First-principles data

| crystal | symmetry | case | method | remark | 0 K emission peak width (FWHM) for capture of a CBM electron by the +2 charge state [eV] | FWHM at 0 K of the luminescence from hole capture by a centre of charge +1 [eV] |
|---|---|---|---|---|---|---|
| α-Al2O3 | R-3c | Hf on Al's site next to interstitial H, net spin 0 μB at charge +2 and 1 μB at charge +1, in a metastable form at charge +1 | DD-r2SCAN | one charge is never the lowest (negative U); the pair isn't bound at some charges; such values missed their lab check | 0.74 | 0.72 |